DFT results

Task: estimate the r2SCAN-D4//ωB97X-D3(BJ) result for the reaction BH(NH₂)(g) + e⁻ → BH(g) + NH₂⁻(g) (remark: not checked against measurements).
Answer: thermochemical threshold energy at 0 K 4.88 eV

Task: estimate the DFT-r2SCAN result for titanium at the Σ3 (110) twist boundary in body-centered cubic molybdenum (solute at the most compressed Mo site of the GB, 1 atom per 0.84 nm²) (remark: this method missed its lab check).
Answer: segregation energy from a substitutional site in bulk Mo (negative if bound) 0.12 eV

Task: estimate the TASK result for V_O–S complex near the a-Al₂O₃/a-InGaZnO₄ interface (0.7 angstroms inside the InGaZnO₄ (amorphous) from interface 2) (remark: one site in one model; shallow levels aren't counted; includes a wider rearrangement of the stack).
Answer: stable charge with the Fermi level at the VBM of amorphous InGaZnO4 4 e and stable charge with the Fermi level at the CBM of amorphous InGaZnO4 0.00 e

Task: estimate the r2SCAN+rVV10 result for Ru_4 on graphene (most stable structure that is 3D or stands on the surface).
Answer: shortest Ru-Ru distance within the cluster 2.20 Å, shortest distance to a surface C atom 2.11 Å, net Bader charge on the cluster 0.58 e, net Hirshfeld spin moment on the cluster 3.8 μB and adhesion energy against the free cluster frozen in this shape (positive if bound) 2.63 eV

Q: What does r2SCAN with HSE06 band edges give for interstitial Ru (Ruᵢ) in ferroelectric orthorhombic O₂Zr (remark: a lower state may be missing)?
A: The zero phonon line (hole capture at charge 0) is 3.36 eV, the relaxation energy (hole capture at charge 0) is 0.94 eV, the mean phonon energy (hole capture at charge 0) is 60 meV, the lower bound on the Huang Rhys factor (hole capture at charge 0) is 15.6, the classical barrier to nonradiative capture (hole capture at charge 0) is 1.55 eV and the emission width at 300 K (hole capture at charge 0) is 0.62 eV.

Task: estimate the PBE0-D3(BJ)//ωB97X-D3(BJ) result for the C₂H₄⁺ + Mo(CO) + 2e⁻ fragmentation channel of gas-phase Mo(C₂H₄)(CO) under electron impact (remark: not checked against measurements; a ground state's spin is unsure).
Answer: thermochemical threshold energy at 0 K 11.87 eV

Task: estimate the r2SCAN+rVV10 result for a free-standing (011) film of 8 cation layers cut from monoclinic (P21/c) HfO2 (with 2 H2O taken up on each face per 37 Å² cell) (remark: not checked against measurements; sensitive to the arrangement of H; the k-mesh can miss a band edge).
Answer: electron affinity (from the bulk band edge, mean of both faces) 2.23 eV

Q: What does r2SCAN+rVV10 give for hydroxylated rutile SnO2(110), with 4.7 terminal OH and 4.7 bridging OH per nm², after adsorbing 0.8 HCl per nm² (periodic surface cell, 1.29 nm² in area) (remark: from a provisional projection; sensitive to the slab's thickness)?
A: The mean ICOHP of the intact back bonds to O before the modification (surface Sn bonded to 1 Cl of the added atoms) is -4.54 eV and the mean ICOHP of the intact back bonds to O after the modification (surface Sn bonded to 1 Cl of the added atoms) is -4.63 eV.

Task: estimate the transition-state theory on ωB97M-V//r2SCAN+rVV10 result for the reaction N-H* + Hf(OiPr)4 → N-Hf(OiPr)3* + iPrOH (Hf(OiPr)4 = tetraisopropoxohafnium) on a-Si₃N₄ slab terminated by NH₂ (4.3 nm⁻²) and NH (4.3 nm⁻²) (cell footprint 2.33 nm², gas pressure set to 10 Pa) (remark: not checked against measurements; its edge-sharing tetrahedra may be unusually reactive; one patch of a glass that a learned potential made; the slab has a lower form).
Answer: log10 of the rate constant of desorption of the gaseous product in s⁻¹ (250 °C) 12.8

Q: What does DFT-r2SCAN give for InP:S (F-43m, N_S = 3.1×10²⁰ cm⁻³, 1.56% of P sites) (neutral dopants in a periodic supercell, lattice constants fixed at the undoped r2SCAN+rVV10 values, without SOC) (remark: the same calculation in HSE06 missed its lab check)?
A: The rise of the absorption edge (undoped host with as many electrons in rigid bands) is 0.893 eV, the optical effective mass (undoped host with as many electrons in rigid bands) is 0.258 m_e and the unscreened plasma energy (undoped host with as many electrons in rigid bands) is 1.28 eV.

Q: What does ωB97X-D3(BJ) give for gaseous GeH3(CF3)⁻ (doublet, anion of: (trifluoromethyl)germane) (remark: the ion is at best metastable)?
A: The zero-point energy is 0.883 eV, the lowest harmonic wavenumber is 78 cm-1 and the highest harmonic wavenumber is 1997 cm-1.

Q: What does PBEsol ΔSCF on r2SCAN+rVV10 geometries give for a C atom (in C7H5O2Ru; bonded to O and Ru; one of 2 alike) of the adsorbed product of the step O-H* + RuCpEt(CO)2 → O-Ru(C5H5)(CO)2* + C2H6 on (101) face of alpha-cristobalite SiO₂ carrying 4.9 hydroxyls per square nanometre as single silanols (coverage 0.61 × 10¹⁴ cm⁻²) (remark: its lab check passed, but had no case like this; the product may have lower forms)?
A: The core-level C 1s binding energy (from the vacuum level of the adsorbate-free surface, calibrated to one measured line) is 293.42 eV.

Task: estimate the r2SCAN+rVV10 result for a 4-atom Cu cluster on fluorinated α-Al2O3(0001), with 15.3 bridging F per nm² (lowest form found, unreacted with the surface) (remark: this method missed its lab check).
Answer: binding energy per atom against isolated adatoms (positive if bound) 1.69 eV, energy to detach one atom as an isolated adatom 2.67 eV, energy per atom relative to the bulk metal 2.31 eV, binding energy per atom against free atoms (positive if bound) 1.83 eV and energy to split into adsorbed clusters of 2 and 2 atoms 2.02 eV

Task: estimate the PBE0-D3(BJ)//ωB97X-D3(BJ) result for the gas-phase ion-pair formation e⁻ + Ta(NtBu)H2 → TaH2⁻ + NtBu⁺ (rearranged) + e⁻ (remark: not checked against measurements; a ground state's spin is unsure).
Answer: thermochemical threshold energy at 0 K 11.36 eV

Q: What does DFT-r2SCAN give for an O vacancy near the interface of amorphous HfO2 on amorphous In2O3 (0.6 Å into the amorphous In2O3 from interface 1, total charge +2, reaction: H in the O vacancy + H on a nearby anion → the vacancy + H2) (remark: one path at one site in one model; the reactants have a lower arrangement; only H's modes are counted; not checked against measurements)?
A: The zero-point correction to the forward barrier (with hydrogen) is -0.106 eV, the zero-point correction to the forward barrier (with deuterium) is -0.075 eV, the zero-point correction to the reverse barrier (with hydrogen) is -0.017 eV, the zero-point correction to the reverse barrier (with deuterium) is -0.012 eV, the zero-point correction to the reaction energy (with hydrogen) is -0.089 eV and the zero-point correction to the reaction energy (with deuterium) is -0.063 eV.

Q: What does r2SCAN + T-matrix and Boltzmann transport give for F incorporated on the N sublattice (F_{N}) in hexagonal InN (defect charge +2, conc. 1E20 cm-3, w/o free-carrier scattering, directional avg.) (remark: this method missed its lab check on dopants that give free carriers; the defect's scattering is probably a little low)?
A: The lattice thermal conductivity at 300 K (with only the defect's force-constant change) is 56.1 W/(m K).

Task: estimate the r2SCAN+rVV10 result for a surface O atom (bonded to Ru, and to 2 Si of the adsorbate; 1.1 Å above the adsorbate-free surface's top heavy atom) beside reacted Si2H6 (split into 2 × SiH2 (on O and Ru) and 2 × H (on Ru)) on Ru(0001) with a quarter monolayer of atomic oxygen adsorbed at hcp hollows in a (2×2) arrangement (coverage 0.99 × 10¹⁴ cm⁻²) (remark: other products may be lower).
Answer: bond length O-Ru 2.35 Å and bond length O-Si (to the adsorbate) 1.71 Å

Q: What does ωB97X-D3(BJ) give for gaseous PBr⁻ (doublet, anion of: phosphorus monobromide)?
A: The zero-point energy is 0.021 eV and the harmonic wavenumber is 345 cm-1.

Task: estimate the rev-vdW-DF2 result for SiF2I adsorbed on Si-terminated Mo3Si(110).
Answer: net Bader charge on the adsorbate -0.34 e, work function change on adsorption (one adsorbate per 1.35 nm²) 0.47 eV and highest harmonic wavenumber of the adsorbate 831 cm-1

Task: estimate the HSE06+rVV10 on r2SCAN+rVV10 geometries result for one bismuth atom on free-standing graphene with a double vacancy whose 4 edge atoms are replaced by nitrogen (remark: not checked against measurements).
Answer: barrier to pass through the sheet from where it lands 3.88 eV

Task: estimate the DFT-r2SCAN result for Ba incorporated on the In sublattice (Ba_{In}) in c-In₂O₃ (8a site, CN = 6 (O), d_avg = 2.18 Å).
Answer: Bader charge of the Ba atom (defect charge -1) 1.53 e

Q: What does RPBE//rev-vdW-DF2 give for the reaction HBr* + O* → OH* + Br* on Si-terminated hexagonal MoSi2(10-11) (remark: not checked against measurements; the surface itself rearranges)?
A: The reaction energy (each species adsorbed separately) is -0.98 eV.

Task: estimate the r2SCAN+rVV10 result for layered hexagonal GaN doped with 8.33 cat% Lu, held flat (in-plane lattice fixed to that of wurtzite (0001) at +3% biaxial strain, one Ga₄₄Lu₄N₄₈ special quasirandom structure).
Answer: mean Bader charge of Ga 1.69 e, mean Bader charge of Lu 1.96 e and mean Bader charge of N -1.72 e

Q: What does PBE0-D3(BJ)/SMD//B3LYP-D4 give for OH⁻-induced Si–C bond scission in Si(OSiH₃)(OH)₂–CH₃ (low-k OSG cluster model) in aqueous solution (microsolvated by 3 extra waters, 1 mol/L etchant, associative route) (remark: this method missed its lab check; the change with temperature is unreliable; B3LYP-D4 and ωB97M-V disagree, so the saddle may be misplaced)?
A: The log10 of the Eyring rate per bond in s⁻¹ (80 °C, 1 mol/L of etchant) is -7.5.